DFT results

At the PBEsol level, δ-Pd2Al3 (P-3m1) (+3% biaxial strain in the (11-20) plane) shows an out-of-plane strain normal to (11-20) of -2.446 %.
According to LDA, Zr2BiLiO6 (C2/m) (remark: doubtful) has a hole effective mass mh* harmonically averaged over directions of 1.950 m0.
At the PET-OMat-S (machine-learned potential) level, SnAl3Ni4 (Im-3m) shows a shear modulus (VRH average) of 57.84 GPa, a polycrystalline Young's modulus (Hill) of 153.6 GPa, an elastic modulus C11 of 186.9 GPa, an elastic modulus C12 of 129.8 GPa, an elastic modulus C44 of 92.44 GPa and a Hill-averaged Poisson ratio of 0.328.
At the PBE+U level, a sheet of Cr3CoS4Br4 (-1.2% uniaxial strain along a shortest lattice vector) shows a max. atomic spin moment ms of 3.100 μB.